Calculated properties

PBEsol gives Pb6S2SeTe3 [C2/m] (remark: doubtful) an electron effective mass of 0.12 m₀. LDA predicts that Rb₂Na₂HgAs₂ [R3̄m] has an electron effective mass of 0.23 m₀. r2SCAN+D3(BJ)-ATM gives Na₄AuHCl₂ [P2/m] an electron effective mass of 0.30 m₀. r2SCAN+D3(BJ) predicts that As2SSe2 [C2/m] has an electron effective mass of 0.17 m₀. PBEsol gives CsNaS [P6̄m2] an electron effective mass of 0.29 m₀. PBEsol+D3(BJ) gives In₄AlP₄As [Imm2] an electron effective mass of 0.07 m₀. PBEsol gives AgAuAs₂O₄ [Pm] an electron effective mass of 0.57 m₀. PBEsol+U predicts that EuLiSF [P4/nmm] has an electron effective mass of 0.55 m₀. GLLB-SC predicts that Ca₂TeCl₂ [P3̄m1] has an electron effective mass of 0.52 m₀. PBEsol predicts that NaLi₂LaP₂ [P3̄m1] has an electron effective mass of 0.41 m₀. r2SCAN+D4 predicts that RbKH₂Cl₄ [I422] has an electron effective mass of 0.43 m₀. r2SCAN+SOC gives MgSnS₃ [R3̄] an electron effective mass of 0.67 m₀. HSE06 predicts that Pb₂Zn₃STe₄ [R3m] has an electron effective mass of 0.68 m₀. HSE12s+SOC gives BeZnCd₄Se₆ [Cm] an electron effective mass of 0.14 m₀. r²SCAN gives Ti2Pt2SnSi [R3m] an electron effective mass of 0.65 m₀. PBEsol+D3(BJ) gives Na₂La₂SeS₃ [Cm] (remark: doubtful) an electron effective mass of 0.52 m₀. HISS+SOC predicts that Cu₂HgSiSe₄ [I4̄2m] has an electron effective mass of 0.14 m₀. PBEsol predicts that BaCaS2O8 [R-3] has an electron effective mass of 0.49 m₀. TASK gives Pt₃SO₅ [R3] an electron effective mass of 1.11 m₀. r2SCAN+D4 gives Mg3ZnSTe3 [R3m] an electron effective mass of 0.19 m₀. r²SCAN gives ScInN2 [R3m] an electron effective mass of 0.22 m₀. LDA predicts that Ti₄Ir₃RhSb₄ [P4̄3m] has an electron effective mass of 0.63 m₀. HSE06 gives AuPbAsO₄ [P1̄] an electron effective mass of 0.65 m₀. r²SCAN gives BiSbNb₂O₈ [Cm] (remark: doubtful: two programs disagree under PBEsol) an electron effective mass of 1.51 m₀. HSE06 gives CdMgZn₂Te₄ [I4̄] an electron effective mass of 0.13 m₀. r²SCAN gives InBF4 [I-42m] an electron effective mass of 0.74 m₀. PBEsol gives Ba₄Se₂STe [Pmmm] (remark: doubtful) an electron effective mass of 0.41 m₀. rVV10 gives Be4Se3S [I4mm] an electron effective mass of 0.43 m₀. TASK gives Mg₄GeSe₂S₃ [Cm] an electron effective mass of 0.14 m₀. rVV10 gives In₂Si₂TeS₅ [Cm] an electron effective mass of 0.16 m₀. HSE06+D3(BJ) predicts that Ag₂ThBr₆ [P3̄1m] has an electron effective mass of 0.35 m₀. r²SCAN gives Sr₄Sn₂TeSe₅ [C2/m] an electron effective mass of 0.28 m₀.